Compound  Space group  System  Method  Remark  Result
YSc6AlN8  C2/m  -  LDA  doubtful: it includes the strain energy of another functional's geometry  E_f -2.18 eV/atom
hexagonal AlTa₈TiC₆  P6̄m2  (0001)-plane biaxial strain: -1.2%  PBEsol  -  lattice parameter a 3.066 Å; c 24.70 Å; density 13.17 g/cm³; avg. NN distance r_NN 2.265 Å; d_min(C–first shell) 2.147 Å; longest C bond length in the first coordination shell 2.220 Å
orthorhombic B₂NAs  Amm2  -  r2SCAN+D3(BJ)  -  V/N 13.6 Å³ per atom
orthorhombic AgAuCsCl₃  Ama2  -  PET-MAD-S 1.6 (machine-learned potential)  without LO-TO splitting  ω_max(Γ) 319 cm⁻¹
monoclinic Zn₃MgO₄  Cm  (100)-plane biaxial strain: +1.2%  rigid-ion Morse (force field)  -  V/N 11.8 Å³ per atom
rhombohedral GaIn₆As₇  R3m  -  PBEsol  -  V/N 27.5 Å³ per atom
BaSrTi2O6  P4/mmm  +1.2% biaxial strain in the (110) plane  PET-OMat-S (machine-learned potential)  -  energy relative to the unstrained structure 3.458 meV per atom; average in-plane stress (tensile positive) 3.545 GPa
TiNi2Sb  P63/mmc  on the lattice of HfNi2Sb  WC  -  density of electronic states g(E) within roughly 0.2 eV on either side of the Fermi level 0.842 states/eV per atom